Calculated properties

Task: estimate the r2SCAN result for TiAuSi2 (Cmcm, #63).
Answer: absorption of a small sphere in water (400 to 700 nm) 11 μm²/μm³ and absorption of a small sphere in water (700 to 1350 nm) 3.7 μm²/μm³

Task: estimate the r²SCAN+rVV10 result for Au2SnBi (R3m, #160).
Answer: absorption of a small sphere in water (400 to 700 nm) 9.8 μm²/μm³ and absorption of a small sphere in water (700 to 1350 nm) 2.5 μm²/μm³

Task: estimate the r2SCAN result for La2Rh4AgSb3 (P-4m2, #115).
Answer: absorption of a small sphere in water (400 to 700 nm) 17 μm²/μm³ and absorption of a small sphere in water (700 to 1350 nm) 6.4 μm²/μm³

Q: What does r2SCAN give for Hf4GaC2P (P-6m2, #187)?
A: The absorption of a small sphere in water (400 to 700 nm) is 15 μm²/μm³ and the absorption of a small sphere in water (700 to 1350 nm) is 5.4 μm²/μm³.

Task: estimate the r2SCAN result for BaInSi (Imma, #74).
Answer: absorption of a small sphere in water (400 to 700 nm) 17 μm²/μm³ and absorption of a small sphere in water (700 to 1350 nm) 8.9 μm²/μm³

Q: What does r²SCAN+rVV10 give for LiBiSn2Se4 (P2/m, #10)?
A: The absorption of a small sphere in water (400 to 700 nm) is 12 μm²/μm³ and the absorption of a small sphere in water (700 to 1350 nm) is 2.4 μm²/μm³.

Task: estimate the r2SCAN result for MgPd14In (P4/mmm, #123).
Answer: absorption of a small sphere in water (400 to 700 nm) 18 μm²/μm³ and absorption of a small sphere in water (700 to 1350 nm) 3.6 μm²/μm³

Task: estimate the r2SCAN result for BaPd2SnSb (P4/nmm, #129).
Answer: absorption of a small sphere in water (400 to 700 nm) 28 μm²/μm³ and absorption of a small sphere in water (700 to 1350 nm) 5.8 μm²/μm³

Task: estimate the r²SCAN+rVV10 result for Sr8P5Te (I-4, #82).
Answer: absorption of a small sphere in water (400 to 700 nm) 3.8 μm²/μm³ and absorption of a small sphere in water (700 to 1350 nm) 3.3 μm²/μm³

Q: What does r2SCAN give for Zr4BTe4 (C2/m, #12)?
A: The absorption of a small sphere in water (400 to 700 nm) is 11 μm²/μm³ and the absorption of a small sphere in water (700 to 1350 nm) is 5.0 μm²/μm³.

Q: What does r2SCAN give for Ru2ZnSi (Fm-3m, #225)?
A: The absorption of a small sphere in water (400 to 700 nm) is 21 μm²/μm³ and the absorption of a small sphere in water (700 to 1350 nm) is 4.0 μm²/μm³.

Q: What does r2SCAN give for BaPd3Ag2 (P6/mmm)?
A: The absorption of a small sphere in water (400 to 700 nm) is 18 μm²/μm³ and the absorption of a small sphere in water (700 to 1350 nm) is 4.5 μm²/μm³.